Formula, Space group, System, observed, Functional, Result
SnGe, F-43m, at a pressure of 1.5 GPa, -, WC, density of states N(E) averaged over approximately E_F ± 0.2 eV 0.037 states/eV per atom
CuAlTi2, P4/mmm, at the lattice parameters of Ti2AlAg, -, DFT-LDA, density of states N(E) averaged over approximately E_F ± 0.2 eV 1.286 states/eV per atom; ⟨v_F⟩ 2.808 10⁵ m/s; maximum local spin moment 0.000 μ_B
A15 Cr3Ge, -, -1% (001) biaxial strain, -, MS2, density of states N(E) averaged over approximately E_F ± 0.2 eV 0.721 states/eV per atom; energy relative to the unstrained structure 4.039 meV atom⁻¹; ⟨σ_∥⟩ (tension positive) -5.755 GPa
MoScB2, Amm2, -, -, r2SCAN+D3(BJ), "density of states N(E) averaged over approximately E_F ± 0.2 eV 0.349 states/eV per atom; ⟨v_F⟩ 4.639 10⁵ m/s; direction-averaged Drude plasma frequency 4.523 eV; product of resistivity and electron mean free path, averaged over directions 12.63 10⁻¹⁶ Ω m²"
GaRh2BaAs, I4mm, +0.5% (100) biaxial strain, -, optB88-vdW, density of states N(E) averaged over approximately E_F ± 0.2 eV 0.319 states/eV per atom; energy relative to the unstrained structure 0.355 meV atom⁻¹; ⟨σ_∥⟩ (tension positive) 0.522 GPa
NbMnTe4, P2/m, -, -, rVV10, density of states N(E) averaged over approximately E_F ± 0.2 eV 0.671 states/eV per atom; spin polarization near the Fermi level 11.72 %; G_VRH 13.80 GPa; Young's modulus (Voigt–Reuss–Hill average) 35.93 GPa; maximum local spin moment 3.308 μ_B; isotropic Poisson ratio (VRH) 0.302
hcp Ni, P63/mmc, -, "Ni (fcc, Fm-3m): ordered moment 0.6 μB (for Ni, 0 K, neutron diffraction)", r2SCAN meta-GGA, density of states N(E) averaged over approximately E_F ± 0.2 eV 1.495 states/eV per atom; ⟨v_F⟩ 2.614 10⁵ m/s; spin polarization near the Fermi level -80.26 %; maximum local spin moment 0.729 μ_B
Pt2Zr3, P-3m1, -, -, rSCAN, density of states N(E) averaged over approximately E_F ± 0.2 eV 0.972 states/eV per atom
WCu3Al4, Cmmm, -, -, DFT-LDA, density of states N(E) averaged over approximately E_F ± 0.2 eV 0.327 states/eV per atom
PtSi4C4Sn, P3m1, -, -, optB88-vdW, density of states N(E) averaged over approximately E_F ± 0.2 eV 0.147 states/eV per atom
SrPdRuGe2, I-4m2, on the lattice of SrNiRuGe2, -, HISS, density of states N(E) averaged over approximately E_F ± 0.2 eV 0.207 states/eV per atom
Ag2GeSe2Te, Imm2, -, -, GAM, density of states N(E) averaged over approximately E_F ± 0.2 eV 0.071 states/eV per atom
AlPdIrZr, F-43m, -, -, DFT-LDA, density of states N(E) averaged over approximately E_F ± 0.2 eV 0.559 states/eV per atom; ⟨v_F⟩ 4.454 10⁵ m/s
MgYScAl, F-43m, -, -, rSCAN, density of states N(E) averaged over approximately E_F ± 0.2 eV 0.593 states/eV per atom; ⟨v_F⟩ 3.550 10⁵ m/s
ScRhAu2, P4/mmm, -3% uniaxial strain along [110], -, HSE06 hybrid DFT, density of states N(E) averaged over approximately E_F ± 0.2 eV 0.099 states/eV per atom; σ_uniaxial (tensile > 0) -6.549 GPa
RhNiAg4, Pmmm, on the lattice of RhPdAg4, -, HSE06 hybrid DFT, density of states N(E) averaged over approximately E_F ± 0.2 eV 0.312 states/eV per atom; maximum local spin moment 1.034 μ_B